First-principles data

Calculations on the reaction Ni* + Cl* + H2(g) → NiH* + HCl(g) at a top Ni atom (originally bonded to 5 Cl) on (10-14) NiCl2 (periodic surface cell, 1.44 nm² in area) with rev-vdW-DF2//r2SCAN+rVV10 (remark: not checked against measurements; a state may be metastable) yield a reaction energy of ligand uptake of 1.47 eV.
Calculations on the etch reaction Ru(s) + HCOOH(g) → Ru(HCOO)(g) + 0.5 H2(g) of solid Ru (space group P63/mmc) with RPBE//r2SCAN+rVV10 (remark: only r2SCAN+rVV10 has a lab check's verdict) yield a net reaction energy per atom removed of 5.11 eV.
Calculations on randomly placed Al atoms on Sc sites in AlSc (space group Pm-3m, No. 221) (defect-to-lattice-site ratio 6.1:100, corresponding to 12% of the scandium positions) with r2SCAN on PBEsol geometries (remark: many defects may have changed form on relaxing; a cell changed shape, which a film might not allow) yield an approximate relative contribution of scandium to the PDOS at EF of 90 % and an approximate relative contribution of aluminum to the PDOS at EF of 10 %.
With PBEsol on HSE06 geometries, we obtain for the Cr_i–B_Si complex in diamond cubic Si (space group Fd-3m, No. 227) (charge 0, spin 5/2, about C3v symmetry, nucleus: Si with 1 B at 2.07 Å and 3 Si at 2.39 Å, 4.31 Å from the atom with the most spin) a local spin population from Voronoi analysis of 0.020 electrons.
With LAK on r2SCAN geometries, we obtain for a Zn atom (bonded to 4 O; 2.20 Å from the defect) at an O vacancy holding one H (charge +1; as H on metal; the missing O was bonded to 2 In and 2 Zn; nearest metals Zn at 2.0 Å, In at 2.2 Å, Zn at 2.2 Å, In at 2.3 Å and Ga at 3.7 Å) in amorphous phase of In-Ga-Zn-O with 5:1:6 cation stoichiometry (remark: such values missed their lab check; a learned potential made the glass) a ⁶⁷Zn quadrupolar coupling constant C_Q of 22.7 MHz.
Calculations on the gas-phase reaction Al(CH3)3 + Si(OH)(CH3)(OSiH3)2 → Al(OSi(CH3)(OSiH3)2)(CH3)2 + CH4 (second reactant: a molecular model of a silanol beside a methyl; surface modeled: a low-k organosilicate) with ωB97M-V//ωB97X-D3(BJ) (remark: not checked against measurements; the new group bends back onto the metal, which a surface may not allow) yield a ΔH_rxn at 298 K of -180.2 kJ mol⁻¹, a Gibbs free energy change for the reaction at 100 °C and 1 bar of -155.9 kJ mol⁻¹, a Gibbs free energy change for the reaction at 200 °C and 1 bar of -149.7 kJ mol⁻¹, a Gibbs free energy change for the reaction at 300 °C and 1 bar of -143.4 kJ mol⁻¹ and a Gibbs free energy change for the reaction at 400 °C and 1 bar of -137.0 kJ mol⁻¹.
Calculations on the gas-phase reaction P(iBu)Cl2 → PCl2 + iBu with a collision-limit estimate on ωB97M-V//PBE0-D3(BJ) (remark: not checked against measurements) yield an upper bound on log10(k∞/s⁻¹) at 200 °C of -12.3, an upper bound on log10(k∞/s⁻¹) at 300 °C of -6.6 and an upper bound on log10(k∞/s⁻¹) at 400 °C of -2.7.
With transition-state theory on rev-vdW-DF2//r2SCAN+rVV10 (no better than guessing on published processes), we obtain for the initial uptake of tricarbonyl(trimethylenemethane)ruthenium after the inhibitor acetylacetone (enol) (100 Pa; a full layer wherever it stays) on clean Ru(0001) vs. methylated amorphous SiO2 as a proxy for SiOCH, with Si-CH3 and OH densities of 2.8 and 1.4 nm⁻² (precursor gas at 10 Pa) (remark: this method missed its lab check on sticking probabilities; first steps on ideal surfaces, not a film's selectivity; one patch of a glass that a learned potential made; the slab may have a lower form; this approach missed its lab check on selectivity; uptake on Ru(0001) is rough; uptake on SiOCH may be too low) a lg of the substrate-to-substrate uptake rate ratio, Ru(0001) divided by SiOCH, T = 150 °C of -0.1.
Calculations on substitutional Cl on one Si site 4.4 Å below the Si-terminated (112) surface of tetragonal WSi2 with rev-vdW-DF2 (remark: this method missed its lab check on pure metals) yield an energy to replace one silicon atom with chlorine, referred to gaseous HCl less half a molecule of H2 and to solid silicon of 3.75 eV.
Calculations on r-TiO2 (rutile phase) ((110) film clamped to the lattice of SnO2, space group Ima2, the ideal rutile cell's axes a ≤ b, single domain at 0 K and fixed strain) with PBEsol (remark: the same calculation in r2SCAN+rVV10 missed its lab check; the cell is polar, so this may be a frozen ferroelectric's response; undoped rutile TiO2 comes out much too soft) yield a directionally averaged static relative permittivity εr of 72.8, an out-of-plane static dielectric constant of 37.8, a static κ along the a axis of 78.3, a b-axis static k value of 78.3 and a static dielectric constant along c of 62.0.
Calculations on the transition state of the gas-phase ligand exchange SiH2Cl2 + Al(N(CH3)2)3 → SiHCl2N(CH3)2 + AlH(N(CH3)2)2 (singlet channel, step 2 out of 2) with ωB97X-D3(BJ) yield a modulus of the imaginary frequency ω‡ of 32 cm^-1, an internuclear distance R(Si–Al) of the additional bond between the two reactant fragments of 2.67 Å, a Mayer bond order (MBO) of the additional Si–Al bond linking the reactants of 0.25 and a Hirshfeld group charge Q of the atoms originating from the first reactant of -0.17 e.
With r2SCAN, we obtain for Cl on O's site in amorphous InGaZnO4 (cooled at 3 K/ps) (at an O site originally bonded to Zn at 2.02 Å, In at 2.07 Å, Zn at 2.10 Å, In at 2.12 Å, Fermi level at the conduction band minimum, against ½Cl2 and ½O2) (remark: a learned potential made the glass; not checked against measurements; one site in one model; the ion has left its site, so it's more like an interstitial near a neutral vacancy; in a larger cell the conduction band may take its electrons; includes a lasting rearrangement of the glass) a formation energy in charge state -1 of 3.21 eV.